According to HSE, the oxygen vacancy (V_O) close to the interface of arsenic-terminated GaAs(001) with Al₂O₃ (4.7 Å deep in a-Al₂O₃ from interface 1 (top As-terminated (001) surface of GaAs), 2-fold Al-coordinated site) (remark: one site in one model; one charge is only metastable; a lower structure may be missing; this method missed its lab check) has a transition level above valence band of GaAs (+2/+1) of -0.19 eV, a transition level below conduction band of GaAs (+2/+1) of 1.43 eV, a transition level above valence band of amorphous Al2O3 (+2/+1) of 3.72 eV, a transition level below conduction band of amorphous Al2O3 (+2/+1) of 1.71 eV, a transition level above valence band of GaAs (+2/0) of -0.60 eV and a transition level below conduction band of GaAs (+2/0) of 1.85 eV.
At the HSE level, missing As atom near the interface of a HfO₂ film on GaAs(110) (depth 3.1 Å into GaAs from interface 1 (top GaAs(110)/HfO₂ interface), bonded to 4 Ga) (remark: one site in one model; the defect moves or rebonds away from this site; not converged with the cell's size; this method missed its lab check) shows a transition level above valence band of GaAs (-1/-3) of 1.12 eV, a transition level below conduction band of GaAs (-1/-3) of 0.13 eV, a transition level above valence band of amorphous HfO2 (-1/-3) of 4.57 eV and a transition level below conduction band of amorphous HfO2 (-1/-3) of 0.98 eV.